Computed values

| Formula | Symmetry | System | Functional | Remark | Ionization potential (IP) [eV] |
|---|---|---|---|---|---|
| As2O3 | - | neutral oxygen-site vacancy (site 2 of 3) in a sheet, 20-atom host supercell | r²SCAN+rVV10 | - | 5.40 |
| CdZn2Se3(010) surface | Cc | 18.4 Å thick film | mBEEF | - | 6.11 |
| BaAg4As2(001) surface | P42/mnm | 4.3 Å thick film | DFT-r2SCAN | - | 2.91 |
| ScIn4N5 | - | (100) film, about 7 Å thick ({310} on the underlying cubic axes), with Y for the outermost In | HSE12s | - | 3.86 |
| MgHg2Se3 | Imm2 | (100) surface, 10.8 Å film | DFT-r2SCAN | - | 5.84 |
| RuAsSe | P21/c | (100) surface, 11.2 Å film | MVS | - | 5.28 |
| LaPtAs | I41md | (110) surface, 8.9 Å film | DFT-r2SCAN | - | 3.67 |
| AgZn2BO4(100) surface | I-42m | 7.1 Å thick film | DFT-r2SCAN | - | 6.66 |
| SrBe2P2(100) surface | I4/mmm | 9.1 Å thick film | DFT-r2SCAN | - | 4.10 |
| Al2SiS(110) surface | I-42d | 3.9 Å thick film | WC | - | 5.16 |
| In2BP3(100) surface | I-4m2 | 3.7 Å thick film | PBEsol+D3 | - | 4.62 |
| Ag2WSe4 | - | 2D sheet | DFT-PBEsol | - | 5.07 |
| ordered Mg0.5Hg0.5Te(110) surface | I-42d | 13.7 Å thick film | DFT (LDA) | - | 5.51 |
| CaO2(001) surface | Immm | 9.1 Å thick film | DFT-PBEsol | - | 3.90 |
| CsAlSe2(001) surface | C2/c | 22.2 Å thick film | WC | - | 5.02 |
| InSbSe | Cm | 2D sheet, number of layers: 2 | rev-vdW-DF2 | doubtful | 4.76 |
| ordered BaSe0.5Te0.5(11-20) surface | R-3m | 14.3 Å thick film | PBEsol+D3 | - | 3.68 |
| Ag3Cd2BiO6(010) surface | C2/m | 5.1 Å thick film | DFT-r2SCAN | - | 5.15 |
| Si4CGe3(11-20) surface | P3m1 | 7.4 Å thick film | DFT-HSE06 | - | 5.21 |
| BaCaZnP2 | Cmc21 | (100) surface, 6.3 Å film | DFT-PBEsol | - | 3.49 |
| LiF2H(10-10) surface | R-3m | 4.3 Å thick film | DFT-PBEsol | - | 7.17 |
| ordered ReSe0.5Te1.5 | P-1 | 2D sheet, number of layers: 2 | HSE06+D3 | - | 5.07 |
| Cd2HgS2Te | I-4m2 | (100) surface, 10.8 Å film | DFT (LDA) | - | 5.50 |
| In3PAs2(100) surface | I-4m2 | 4.3 Å thick film | DFT-PBEsol | - | 5.14 |